Crystal & Symmetry & System & Functional & Remark & Result & measured \\
\hline
CsCaP & P4/nmm & - & LAK & - & net magnetization 0.00 Bohr magnetons per atom & - \\
NdCoO$_3$ (neodymium cobaltite) & No. 167 & spin-paired calculation & r²SCAN+U & - & volumetric mass density 7.79 g/cc & NdCoO3 (perovskite, Pnma): density = 7.738 g/cm³ (from unit-cell volume) \\
BaLa3Mn4O12 & I4/mmm & - & r²SCAN & - & E$_{form}$ -2.92 eV per atom & - \\
rock-salt magnesium sulfide & No. 225 & - & r²SCAN & - & volumetric mass density 2.66 g/cc; signed distance to the hull of all other phases (positive above) -842 meV/atom; cohesive energy of the solid 4.01 eV per atom & density = 2.68 g/cm³ (cubic, theoretical density), cohesive energy = 739 kJ/mol, or 3.83 eV per atom (heats of formation) \\
BaMg$_3$O$_4$ & No. 31 & - & r²SCAN & - & volumetric mass density 4.51 g/cc; signed distance to the hull of all other phases (positive above) 41 meV/atom; cohesive energy of the solid 5.20 eV per atom & - \\
Ba$_2$LuO$_3$(O$_2$) & No. 12 & - & r²SCAN & the magnetic order is undecided & maximum local moment m$_{max}$ 0.30 μB; magnetization 0.09 T; modulus of the electron spin polarization P(E$_F$) 84 %; energy of the lowest non-ferromagnetic order relative to the ferromagnetic state 2 meV per magnetic atom & - \\
SnIrTeSe$_6$ & No. 163 & - & r²SCAN+rVV10 & - & E$_{form}$ -0.30 eV per atom & - \\
Mo$_3$Al$_4$B$_2$ & No. 164 & - & r²SCAN & - & volume per atom 13.7 Å³ per atom & - \\
orthorhombic CaVO3 & Pnma & - & r²SCAN+U & - & E$_{form}$ -2.94 eV per atom & - \\
ZrZnBi$_2$ & No. 59 & - & r²SCAN+rVV10 & - & E$_{form}$ -0.27 eV per atom & - \\
InVO$_4$ (indium vanadate) & No. 88 & - & GGA-PBEsol & - & E$_{form}$ -2.04 eV per atom & - \\
SnVO$_3$F & No. 29 & - & r²SCAN+rVV10 & - & volumetric mass density 5.80 g/cc; signed distance to the hull of all other phases (positive above) 48 meV/atom; cohesive energy of the solid 5.41 eV per atom & - \\
MgTaO$_3$ & No. 61 & - & r²SCAN & - & volume per atom 11.0 Å³ per atom & - \\
Cr$_2$O$_5$ (dichromium pentoxide) & No. 59 & double counting: following, bands: r2scan, kelvin: 600 & r²SCAN+DMFT at 600 K & - & share of the density of states projected onto magnetic ions at the poorer edge of that gap 0.00 % & - \\
Ti$_8$TaTlSi$_2$C$_6$ & No. 164 & - & r²SCAN & - & E$_{form}$ -0.86 eV per atom & - \\
Li$_{11}$MgFe$_{12}$Se$_{12}$S$_{12}$ & No. 1 & - & r²SCAN+rVV10 & - & volumetric mass density 3.42 g/cc; signed distance to the hull of all other phases (positive above) 17 meV/atom; cohesive energy of the solid 3.94 eV per atom; electronic density of states at the Fermi level N(E$_F$) 0.24 per eV per atom & - \\
CoO(OH) (cobalt oxyhydroxide) & No. 31 & (011) surface plane, spin-paired calculation & r²SCAN+rVV10 & may be polar & γ$_{surf}$ 2.16 J m⁻² & - \\
Cr6Ga2GeCN2 & Cmcm & - & PBEsol+DMFT at 600 K with a fixed double counting, paramagnetic & - & PM-state E$_{gap}$ (DMFT) 0.0 eV; DMFT mass enhancement 1/Z 3.84; DMFT Sommerfeld coefficient per mole of formula units 134.3 mJ/(mol K²); instantaneous local moment (DFT+DMFT) 2.65 μB; long-time local moment from DMFT 1.87 μB & - \\
ZrW & R-3m & - & r²SCAN & - & maximum local moment m$_{max}$ 0.37 μB; magnetization 0.00 T; modulus of the electron spin polarization P(E$_F$) 8 % & - \\
Zr$_2$Ta$_2$Mn$_3$ & No. 139 & - & r²SCAN & - & K$_0$ 127 GPa & - \\
InAlSn$_3$N$_4$ & No. 156 & - & r²SCAN+rVV10 & - & volume per atom 16.0 Å³ per atom & - \\
ScAlNb2Te6 & P3m1 & - & r²SCAN+rVV10 & - & E$_{form}$ -0.75 eV per atom & - \\
MgVN$_2$ & No. 13 & - & r²SCAN & - & rigidity modulus 151 GPa; Young's modulus 360 GPa & - \\
TiMoO4F2 & P21/m & - & r²SCAN+rVV10 & - & volume per atom 11.9 Å³ per atom & - \\